DFT results

Formula; Space group; Theory; Volume [Å³ per atom]
PbSnMgSe3; Imm2; DFT-r2SCAN; 26